Computed values

1. HgZnTe2 (space group P3m1): PBE density 6.534 g/cm³, mean distance to the nearest neighbour 2.736 Å, lattice constant a 4.524 Å, lattice constant c 7.471 Å, mean distance from the Hg site to its 4 nearest neighbours 2.844 Å
2. SbBP2 (space group P3m1, No. 156): rev-vdW-DF2 density 4.038 g/cm³, mean distance to the nearest neighbour 2.208 Å, lattice constant a 3.367 Å, lattice constant c 24.43 Å, mean distance from the P site to its first shell of neighbours 2.186 Å
3. InH2F (space group P4/mmm, No. 123): PBEsol density 3.728 g/cm³, mean distance to the nearest neighbour 1.945 Å, lattice constant a 3.756 Å, lattice constant c 4.288 Å, mean distance from the In site to its 6 nearest neighbours 1.967 Å
4. IrCu (space group Cmmm, No. 65): PBEsol density 16.06 g/cm³, mean distance to the nearest neighbour 2.562 Å, lattice constant a 2.667 Å, lattice constant b 4.533 Å, lattice constant c 4.376 Å, mean distance from the Ir site to its 14 nearest neighbours 2.765 Å
5. TiMoC (space group P31m, No. 157): PBEsol density 7.021 g/cm³, mean distance to the nearest neighbour 2.094 Å, lattice constant a 5.177 Å, lattice constant c 4.763 Å, mean distance from the Ti site to its 3 nearest neighbours 2.096 Å
6. ordered NiGe0.4Si0.6 (space group C2/m, No. 12): PBEsol density 6.975 g/cm³, mean distance to the nearest neighbour 2.335 Å, lattice constant a 14.42 Å, lattice constant b 3.733 Å, lattice constant c 4.657 Å, β of the conventional cell 96.81 °
7. LaNbO4 (space group Pmc2_1, No. 26): PBE density 5.960 g/cm³, mean distance to the nearest neighbour 2.068 Å, lattice constant a 3.517 Å, lattice constant b 6.095 Å, lattice constant c 7.691 Å, mean distance from the La site to its 7 nearest neighbours 2.423 Å [measured: LaNbO4 (monoclinic, C2/c): density 5.906 g/cm³ (powder, X-ray density, XRD unit cell)]
8. VNbO4 (space group I-4m2, No. 119): PBEsol density 4.811 g/cm³, mean distance to the nearest neighbour 1.969 Å, lattice constant a 3.856 Å, lattice constant c 9.647 Å, shortest distance from V to another atom 1.971 Å
9. CaPdOS (space group Pmmm, No. 47): PBE density 4.542 g/cm³, mean distance to the nearest neighbour 2.303 Å, lattice constant a 3.700 Å, lattice constant b 4.109 Å, lattice constant c 4.679 Å, mean distance from the Pd site to its 4 nearest neighbours 2.197 Å
10. AgAlO2 (space group R3m): PBE density 6.241 g/cm³, mean distance to the nearest neighbour 1.993 Å, lattice constant a 2.894 Å, lattice constant c 18.36 Å, mean distance from the Al site to its 6 nearest neighbours 1.936 Å
11. HfNbO4 (space group R-3m): PBEsol density 8.988 g/cm³, mean distance to the nearest neighbour 2.153 Å, lattice constant a 3.514 Å, lattice constant c 17.38 Å, mean distance from the Nb site to its 8 nearest neighbours 2.150 Å
12. SnSi2O6 (space group C222, No. 21): PBEsol density 3.090 g/cm³, mean distance to the nearest neighbour 1.651 Å, lattice constant a 5.207 Å, lattice constant b 9.532 Å, lattice constant c 5.865 Å, mean distance from the Sn site to its 4 nearest neighbours 1.932 Å